Computed values

Task: estimate the HSE06+D3 result for Ge6As4SbP (Cm).
Answer: mean distance from P to its 3 nearest neighbours 2.359 Å and mean distance from Sb to its 3 nearest neighbours 2.619 Å

Q: What does DFT-r2SCAN give for Ni4Bi2Sb2As3P (P1)?
A: The mean distance from P to its 3 nearest neighbours is 2.299 Å.